First-principles data

rev-vdW-DF2 predicts that W-site Sb in tantalum tungsten telluride TaWTe₄ (space group P6̄m2) (site fraction 1/4) has a substitution energy E_sub of 2.29 eV. PBEsol predicts that Al substituting for Mg in MgZnO2 (space group P3m1) (under -1.5% of biaxial strain in the (0001) plane, 1 in 9) has a substitution energy E_sub of -0.15 eV. rVV10 gives In substituting for Mo (site 2 of 3) in ZrMo3Te8 (space group Pm) (1 in 6) a substitution energy E_sub of 1.24 eV. MACE-MPA-0+D3(BJ) (machine-learned potential) gives Si-site B in TiMg₂SiO₆ (space group R3) (site fraction 1/4) a substitution energy E_sub of 2.15 eV. PBE gives Cd-site Ga in cadmium telluride CdTe (site fraction 1/16) a substitution energy E_sub of 0.95 eV. optB88-vdW predicts that S substituting for F in CaF2 (space group Fm-3m) (1 in 16) (remark: doubtful: it includes the strain energy of another functional's geometry) has a substitution energy E_sub of 7.30 eV. r2SCAN+D3(BJ) predicts that Ga substituting for Mg in Mg3ZnO4 (space group Pm-3m) (1 in 12) (remark: doubtful: it includes the strain energy of another functional's geometry) has a substitution energy E_sub of 5.00 eV. MACE-MPA-0 (machine-learned potential) gives Ag-site Li (site 1 of 4) in intermetallic AgAl (space group P3m1) (site fraction 1/16) a substitution energy E_sub of -0.56 eV. LDA predicts that S-site P in Pt₂STe₂Se (space group P3m1) (site fraction 1/4) (remark: doubtful: it includes the strain energy of another functional's geometry) has a substitution energy E_sub of 0.29 eV. r2SCAN predicts that C substituting for As (site 4 of 4) in Al3BAs4 (space group P3m1) (1 in 16) has a substitution energy E_sub of 1.38 eV. SevenNet-l3i5 (machine-learned potential) predicts that Ge-site Sb (next to 4 Ge) in tin germanide SnGe (space group P3m1) (site fraction 1/12) has a substitution energy E_sub of 0.21 eV. LDA gives Al-site Si (next to 8 Al and 4 Cu) in intermetallic Cu₂Al₅ (space group P1̄) (site fraction 1/25) a substitution energy E_sub of 0.46 eV. r2SCAN gives Ge-site Al (site 2 of 3) in Ti₄Ge₃Si₅ (space group C2) (site fraction 1/9) a substitution energy E_sub of -0.02 eV. PBE predicts that Nb substituting for Ti in TiW2 (space group P-3m1) (1 in 9) (remark: doubtful: it includes the strain energy of another functional's geometry) has a substitution energy E_sub of 0.10 eV. PBE predicts that Ge substituting for As in Cu4SbAs (space group P4mm) (under +2.25% of biaxial strain in the (001) plane, 1 in 4) has a substitution energy E_sub of 0.12 eV. PET-OMat-S (machine-learned potential) predicts that Se substituting for S (site 2 of 4) in Zn5S4Te (space group Cm) (1 in 12) has a substitution energy E_sub of 0.19 eV. PBE gives Se-site As (next to 3 Mo) in tantalum molybdenum selenide TaMoSe₄ (space group P6̄m2) (site fraction 1/16) (remark: doubtful: it includes the strain energy of another functional's geometry) a substitution energy E_sub of 1.50 eV. MACE-MPA-0 (machine-learned potential) gives Zn-site Al (site 3 of 3) in ZnCdSSe (space group P3m1) (site fraction 1/9) a substitution energy E_sub of -0.05 eV. PBEsol predicts that O-site F (site 1 of 3) in GeSi₃O₈ (space group Cmmm) (site fraction 1/16) has a substitution energy E_sub of 2.70 eV. PBE+D3(BJ) gives As substituting for Se (next to 3 Mo) in TiMoSe4 (space group P-6m2) (1 in 16) a substitution energy E_sub of 1.39 eV. PBE predicts that Au substituting for Pt in L11 PtPd (space group R-3m) (1 in 16) has a substitution energy E_sub of 0.23 eV. SevenNet-l3i5 (machine-learned potential) gives N-site O (site 1 of 3) in scandium indium nitride Sc₃In₂N₅ (space group C2/m) (site fraction 1/15) a substitution energy E_sub of -2.65 eV. PBEsol gives B substituting for Si in GeSi2C2Sn (space group Cm) (1 in 10) a substitution energy E_sub of 0.63 eV. MACE-MPA-0 (machine-learned potential) predicts that Se-site P (site 4 of 7) in Sn₄SSe₇ (space group Pm) (site fraction 1/14) (remark: doubtful: it includes the strain energy of another functional's geometry) has a substitution energy E_sub of 1.69 eV.